Compound & Space group & System & Method & Remark & Result \\
\hline
gaseous RuF2Cl & - & name: chlorodifluororuthenium & binary-encounter-Bethe (BEB) theory on Hartree-Fock orbitals with an ωB97M-V threshold & not checked against measurements; Hartree-Fock's electronic state may differ from DFT's & maximum total ionisation cross section by electron impact 8.78 Å²; E(σ_max) for electron-impact ionization 94 eV \\
hydroxylated α-Al2O3(0001) (15.3 bridging OH/nm²) & - & C atom (bonded to 3 F and C) of intact adsorbed CF3COOH, coverage 0.73 per nm² & HSE06 ΔSCF on r²SCAN+rVV10 geometries & its lab check passed, but had no case like this; partly dissociated, with a bond stretched by over 18% & C 1s binding energy (referenced to the vacuum level of the adsorbate-free surface, calibrated to one measured line) 297.14 eV \\
Ru & P63/mmc & interstitial B at the basal ⟨a⟩ edge dislocation, Burgers vector 1/3⟨11-20⟩, line along ⟨1-100⟩, glide plane (0001), one defect per 9.3 Å of line & GGA-PBEsol & - & bulk value of the shortest B bond length 2.01 Å; Löwdin charge of B in the bulk -0.70 e \\
amorphous SiO2 with 4.1 OH per nm² & - & band of the antisymmetric N-C stretch of CH3 bonded to N (mixed with the rock of CH3 bonded to N; one mode per cell) at the reacting site before the step O-H* + O-Hf(C5H5)(NMe2)2* → (O)2Hf(C5H5)(NMe2)* + HNMe2 (earlier: HfCp(NMe2)3 binds at O-H and loses NMe2 as HNMe2), 1.5 nm² cell & rev-vdW-DF2 & not checked against measurements; one small patch, and a learned potential made the glass & surface-normal component of the infrared intensity per cell 0.8 km/mol \\
transition state in the aqueous cleavage of the Si-O bond of Si(CH3)3-OSi(OH)3 (a cluster model of a silylated oxide or low-k film) by acid hydrolysis with H3O⁺ & - & 3 further explicit waters, etchant at 1 mol/L, direct path with no adduct; at this point: Si-O forms, Si-O breaks and H transfer & B3LYP-D4/C-PCM & - & interatomic distance r(Si-O) for the bond to the departing group 1.891 Å; imaginary frequency (absolute value) 86 cm⁻¹; internuclear distance of the nascent Si–O bond 2.371 Å; bond angle between the attacking and departing groups 178 ° \\
Cl_S in free-standing monolayer penta-PdS2 & - & - & rev-vdW-DF2 & not checked against measurements & formation energy for q = 0, chemical potentials from Cl2 gas and α-S 0.43 eV \\
amorphous In-Ga-Zn-O (In:Ga:Zn = 5:1:6) & - & O atom (bonded to 1 In, 1 Ga and 1 Zn; to 1 In, 1 Ga and 2 Zn without the defect; 3.69 Å from the defect) at interstitial H (charge -1; as a hydroxyl; nearest metals Zn at 2.3 Å, Zn at 2.4 Å, In at 2.7 Å, In at 2.7 Å and In at 3.1 Å) & LAK on r²SCAN geometries & such values missed their lab check; a learned potential made the glass; metals trap two of the electrons, and in HSE06 such forms are almost never as stable as charge +1; includes a lasting rearrangement of the glass & NQCC C_Q for ¹⁷O 3.30 MHz \\
electron-impact ion-pair formation from gas-phase RhCl2(NH2) giving RhCl(NH2)⁺ and Cl⁻ & - & - & B2GP-PLYP-D3(BJ)//ωB97X-D3(BJ) & not checked against measurements; a ground state's spin is unsure & thermochemical reaction threshold ΔE(0 K) 8.34 eV \\
bare TiN(100) & - & reaction MoF6 → MoF6* (between the inhibitors) at a full inhibitor layer of butylphosphonic acid (bound by BuPO3H2 → PC4H10O3* + ½ H2; 5.6 per nm²), less one molecule per cell,, 1.78 nm² cell & rev-vdW-DF2//r²SCAN+rVV10 & not checked against measurements & ΔE_rxn (separated reactants → adsorbed products) -2.25 eV \\
amorphous InGaZnO4 generated with a cooling rate of 270 K/ps & - & O atom (bonded to 3 In and 1 Zn; 3.05 Å from the defect) at an O vacancy holding one H (charge +1; as H on metal; the missing O was bonded to 2 In and 2 Zn; nearest metals Zn at 1.7 Å, Zn at 2.0 Å, In at 2.1 Å, In at 3.0 Å and In at 3.5 Å) & HSE06 on r²SCAN geometries & such values missed their lab check; a learned potential made the glass & NQCC C_Q for ¹⁷O -2.82 MHz \\
gas-phase ion-pair formation e⁻ + RhCp(cod) → Rh(cod)⁺ + Cp⁻ + e⁻ & - & cod: 1,5-cyclooctadiene & PBE0-D3(BJ)//ωB97X-D3(BJ) & not checked against measurements & thermochemical reaction threshold ΔE(0 K) 8.05 eV \\
AlAs & - & Si at the As position (Si_As), charge -1, no free-carrier scattering & PBEsol (partly with r²SCAN force constants) + T-matrix and Boltzmann transport & the same calculation in r2SCAN missed its lab check on dopants that give free carriers; the defect's scattering is probably a little low & lattice thermal conductivity at 300 K for a defect concentration of 1 × 10¹⁷ cm⁻³ 70.5 W/m-K; phonon heat conductivity for 1 × 10¹⁸ defects per cubic centimetre at 300 K 70.2 W/m-K; phonon contribution to the thermal conductivity at 300 K with 1 × 10¹⁹ defects per cm³ 67.0 W/m-K; lattice thermal conductivity κL (300 K, 1e20 defects/cm³) 51.0 W/m-K; phononic thermal conductivity at 300 K with 1 × 10²¹ defects per cubic centimetre 22.8 W/m-K \\
bare Mo(110) & - & reaction SiH3(NiPr2) → C6H16NSi* + H* (by C-H scission; SiH3(NiPr2) = (diisopropylamino)silane), 1.12 nm² cell, gas at 10 Pa & transition-state theory on rev-vdW-DF2//r²SCAN+rVV10 & this method missed its lab check on sticking probabilities; with estimated vibrations & log10 k_fwd (k_fwd in s⁻¹, adsorbed reactant) at 250 °C 6.4 \\
HBr-induced Al–O bond scission in Al(OH)2(H2O)-OSi(OH)3 (a cluster representing aluminum silicate) in water & - & 3 further explicit waters, etchant at 1 mol/L, its parts already together, a path on which the metal first binds the new group & ωB97M-V/SMD//B3LYP-D4 & this method missed its lab check; the metal has fewer neighbors than in many solids, so may react far more easily than its film; the metal may hold too few waters; ωB97M-V's barriers on metals are below measured ones; forms with a further bridge, which can be much lower, were left out & Δ‡G at 25 °C (greatest increase from the reactants or any preceding local minimum) 60.2 kJ/mol; log10 of the pseudo-first-order Eyring rate constant per bond in s⁻¹ at 25 °C and 1 mol/L preassociated etchant 2.2 \\
short-circuited TiC(111)/AlN(0001)/TiC(111) capacitor with a wurtzite film and Ti-terminated electrodes & - & 8 cation planes thick, rock-salt TiC strained to fit the film, abrupt single-domain model & LDA on r²SCAN+rVV10 geometries & the same calculation in r2SCAN+rVV10 missed its lab check; includes any change in the interface's bonding & electron barrier change ΔΦn upon polarization switching (away from the electrode minus toward it) -0.70 eV \\
wz-AlN:Mg,Si with 12.5% Mg and 12.5% Si as percentages of all cation sites & - & stress-free, one quasi-random Al36Mg6Si6N48 cell, single domain & r²SCAN+rVV10 & - & e33^clamped-ion -0.41 C/m2; ion-relaxation contribution to e33 1.89 C/m2; clamped-ion elastic stiffness C33 468 GPa \\
gas-phase dissociation GaMe2(OiPr)⁺ → GaMe(OiPr)⁺ + CH3 & - & - & ωB97M-V//ωB97X-D3(BJ) & not checked against measurements & energy of dissociation at 0 K 0.92 eV \\
TiBr adsorbed on C49 TiSi2(021) with Si termination (a < c < b setting) & - & - & rev-vdW-DF2 & - & shortest Ti-Si distance (adsorbate Ti, surface Si) 2.51 Å; shortest Ti(adsorbate)–Ti(surface) bond length 2.86 Å; Ti–Br bond distance in the adsorbate 2.37 Å \\
layer of N adatoms on the (110) surface of CoSi2 with mixed Co-Si termination & - & 1.21 nm² cell & RPBE//rev-vdW-DF2 & not checked against measurements; the surface itself rearranges; at best metastable in rev-vdW-DF2; may be far too high, as forms that rebuild the surface were set aside & E_f per adsorbate at 10.7 nm⁻² (average, referenced to N2(g)) -0.06 eV \\
Al & Fm-3m & free-standing 2.99 nm thick (100) film, 15 atomic layers, 300 K, current along [001] & PBEsol on rescaled r²SCAN geometries & not checked against measurements & conductance per unit width in the ballistic limit 54.6 G₀/nm; Sharvin conductance per unit area 1.40 ×10¹⁵ S/m²; ballistic conductance per area normalized to the bulk value 0.907; CRTA conductivity divided by the bulk value at identical τ 0.866 \\
Ta((CH3)3CN)(N(CH3)2)2(NH) adsorbed on N-terminated ε-TaN(10-11) & - & - & rev-vdW-DF2 & this method missed its lab check & formation energy relative to Ta(s), CH4(g), NH3(g) and H2(g) 1.19 eV \\
amorphous Si3N4 with 4.3 NH2 and 4.3 NH per nm² & - & butanoic acid adsorbed, 1.16 nm² cell & r²SCAN+rVV10 & not checked against measurements; one patch of a glass that a learned potential made; the slab has a lower form & E_ads of the molecule (negative = bound) -1.13 eV \\
SiClN(C(CH3)(NCH3))(CH3)* → Me-amd* + SiCl* on the Ru/Si-terminated (110) surface of CsCl-type RuSi & - & Me-amd: N,N'-dimethylacetamidinate & rev-vdW-DF2 & not checked against measurements & energy of reaction with all species adsorbed separately 0.26 eV \\
w-AlN(0001) capacitor (W(110) electrodes, shorted, V = 0) & - & 12 cation planes thick, bcc W strained to fit the film, abrupt single-domain model & r²SCAN+rVV10 & not checked against measurements & Ez in the film (+z along the out-of-plane polarization) 3.2 MV/cm \\
amorphous In-Ga-Zn-O (In:Ga:Zn = 2:1:1) & - & O atom (bonded to 1 In, 2 Ga and 1 Zn at 1.91 to 2.28 Å), defect-free, quenched sample 2 & HSE06 on r²SCAN geometries & such values missed their lab check; a learned potential made the glass; the sign means little, as η is near 1 & NQCC C_Q for ¹⁷O -1.59 MHz \\
thermal (plasma-free) ALD of Ir on Ir(111), Ir(CH2CHCH2)3 + HCHO chemistry & - & doses: 10 Pa for 2 s then 100 Pa for 10 s, with 5 s purges & a mean-field microkinetic model on r²SCAN+rVV10//rev-vdW-DF2 (worse than guessing on published processes) & this model missed its lab check; the precursor already loosens a ligand as it lands; the model has no sink for the precursor's carbon, so any that stays limits growth; self-limited growth, with solid C favoured & net areal density of Ir atoms added per cycle at 200 °C 0.23 atoms/nm²; net areal density of Ir atoms added per cycle at 300 °C 2.4 atoms/nm² \\
W(110) (clean surface) & - & reaction HfCp(NMe2)3 → C11H22HfN3* + H* (by C-H scission; HfCp(NMe2)3 = (cyclopentadienyl)tris(dimethylamido)hafnium) at a full inhibitor layer of C6H6 (bound by C6H6 → C6H5* + ½ H2; 2.7 per nm²), 1.48 nm² cell & rev-vdW-DF2//r²SCAN+rVV10 & not checked against measurements; a product has no bond to the surface, and might desorb & ΔE_rxn (separated reactants → adsorbed products) 0.28 eV \\
Mg (single atom) / free-standing 1L h-BN with divacancy & - & at the transition state for passing through & r²SCAN+rVV10 & - & sheet deformation energy 1.11 eV \\
SiH3Cl adsorbed on Mo/Si-terminated tetragonal MoSi2(110) & - & - & RPBE//rev-vdW-DF2 & the same calculation in rev-vdW-DF2 missed its lab check & adsorption energy E_ads (negative = bound) -0.71 eV; E_f [SiH4(g)/HCl(g)/H2(g) reference] -1.39 eV \\
thermal ALD of Rh on Rh(111) from Rh(acac)3, then HI, then H2 & - & doses: 10 Pa for 2 s then 100 Pa for 10 s then 100 Pa for 10 s, with 5 s purges, acac: acetylacetonate & a mean-field microkinetic model on rev-vdW-DF2 (worse than guessing on published processes) & this model missed its lab check; the model has no sink for the precursor's carbon, so any that stays limits growth; by-products leave only because the model's crowding weakens their binding; self-limited growth & net areal density of Rh atoms added per cycle at 200 °C 0.53 atoms/nm²; net areal density of Rh atoms added per cycle at 300 °C 0.73 atoms/nm²; net areal density of Rh atoms added per cycle at 400 °C 0.57 atoms/nm² \\
slab model of the tetragonal HfO2 (101) surface (P42/nmc, free-standing, 5 cation layers) & - & indexed on a 3.6 × 3.6 × 5.2 Å cell, with 2 H2O taken up on each face per 45 Å² cell & r²SCAN+rVV10 & not checked against measurements; it may have no barrier to the lower form; sensitive to the arrangement of H; only metastable; the k-mesh can miss a band edge & Eea relative to the bulk conduction-band edge (mean of both sides) 2.20 eV \\
the gas-phase silylation HfF4 + SiH2Cl2 → Hf(SiHCl2)F3 + HF & - & - & transition-state theory with Eckart tunneling on PBE0-D3(BJ)//ωB97X-D3(BJ) & not checked against measurements & log10 of the high-pressure-limit rate constant (cm³ molecule⁻¹ s⁻¹) at 100 °C -40.4; log10 of the high-pressure-limit rate constant (cm³ molecule⁻¹ s⁻¹) at 200 °C -34.8; log10 of the high-pressure-limit rate constant (cm³ molecule⁻¹ s⁻¹) at 300 °C -31.1; log10 of the high-pressure-limit rate constant (cm³ molecule⁻¹ s⁻¹) at 400 °C -28.5 \\